DFT results

crystal	symmetry	system	theory	remark	result	measured
Cs2CdSbH	P21/m	-	DFT-PBEsol	-	volume 36.8 Å³/atom	-
(110)-oriented cubic LiBa2RuO6 surface	Fm-3m, No. 225	t_film = 8.5 Å	SevenNet-0 (machine-learned potential)	-	surface energy 0.54 J/m2	-
tetragonal Sn5CGe4	I-4, No. 82	-	DFT-r2SCAN	-	volume 25.7 Å³/atom	-
trigonal MnFe5Ge3	P-31m, No. 162	titanium substitutional on manganese (8-fold site), 1 in every 4 substituted	SevenNet-0 (machine-learned potential)	-	substitution energy -1.15 eV	-
MgS	P63mc	-	PET-OMat-S (machine-learned potential)	-	energy of formation -1.42 eV/atom	MgS (Fm-3m): formation enthalpy = -346 kJ/mol (298.15 K)
orthorhombic Pd14CuBi	Amm2, No. 38	neutral vacancy on the palladium sublattice (site 5 of 7), 32 atoms per supercell	r2SCAN+SOC	-	density of states within about 0.4 eV of the Fermi level 1.258 states/eV per atom	-
hexagonal Zr6IrSb2	P-62m, No. 189	arsenic substitutional on antimony, 16.7% As substitution	DFT-HSE06	-	density of states within about 0.4 eV of the Fermi level 0.535 states/eV per atom	-
tetragonal PdAl4Si	I4_1/amd, No. 141	neutral vacancy on the aluminum sublattice, 48-atom supercell, referenced to the pure elements	DFT-HSE06	doubtful: it includes the strain energy of another functional's geometry	defect formation energy 1.21 eV	-